Simulation summary

Q: What does optB86b-vdW give for an antiparallel bilayer of HfS2 midway between AbC AcB and AbC BaC stacking (under a vertical pressure of 8 GPa, sites lettered from the bottom, anions in capitals) (remark: not checked against measurements; sensitive to the choice of valence shells)?
A: The enthalpy difference ΔH with respect to the AbC AcB stacking order is 54.06 meV per unit cell and the spacing of the atomic planes bounding the van der Waals gap is 2.564 Å.

Task: estimate the rev-vdW-DF2 result for an antiparallel HfSe2 bilayer at the midpoint of the sliding path from AbC AcB to AbC BaC (at 2 GPa vertical pressure, sites listed from the bottom up, capitals for anions) (remark: not checked against measurements; sensitive to the choice of valence shells).
Answer: enthalpy difference ΔH with respect to the AbC AcB stacking order 25.27 meV per unit cell and spacing of the atomic planes bounding the van der Waals gap 2.962 Å

Task: estimate the optB86b-vdW result for an antiparallel bilayer of SnSe2 in AbC CbA stacking (under a vertical pressure of 1 GPa, sites lettered from the bottom, anions in capitals) (remark: not checked against measurements; sensitive to the choice of valence shells).
Answer: enthalpy difference ΔH with respect to the AbC AcB stacking order 176.85 meV per unit cell and spacing of the atomic planes bounding the van der Waals gap 3.613 Å

Task: estimate the HSE06-D3(BJ) on r2SCAN+rVV10 geometries result for an antiparallel SnS2 bilayer at the midpoint of the sliding path from AbC AcB to AbC BaC (at 2 GPa vertical pressure, sites listed from the bottom up, capitals for anions) (remark: not checked against measurements; sensitive to the layer spacing, which this method didn't relax).
Answer: enthalpy difference ΔH with respect to the AbC AcB stacking order 42.92 meV per unit cell

Task: estimate the HSE06-D3(BJ) on r2SCAN+rVV10 geometries result for an antiparallel bilayer of ZrSe2 in AbC CbA stacking (under a vertical pressure of 2 GPa, sites lettered from the bottom, anions in capitals) (remark: not checked against measurements; sensitive to the layer spacing, which this method didn't relax).
Answer: enthalpy difference ΔH with respect to the AbC AcB stacking order 190.40 meV per unit cell

Task: estimate the optB86b-vdW result for an antiparallel PtSe2 bilayer at the midpoint of the sliding path from AbC AcB to AbC BaC (at 8 GPa vertical pressure, sites listed from the bottom up, capitals for anions) (remark: not checked against measurements; sensitive to the choice of valence shells).
Answer: enthalpy difference ΔH with respect to the AbC AcB stacking order 97.85 meV per unit cell and spacing of the atomic planes bounding the van der Waals gap 2.408 Å

Q: What does r2SCAN+rVV10 give for an antiparallel bilayer of PtS2 with its upper layer shifted 1/6 of the cell's long diagonal from AbC CbA stacking (under a vertical pressure of 8 GPa, sites lettered from the bottom, anions in capitals, AbC AcB is at 1/3) (remark: not checked against measurements)?
A: The enthalpy difference ΔH with respect to the AbC AcB stacking order is 293.63 meV per unit cell, the spacing of the atomic planes bounding the van der Waals gap is 2.739 Å and the ΔV (top vacuum − bottom vacuum) is 49.7 mV.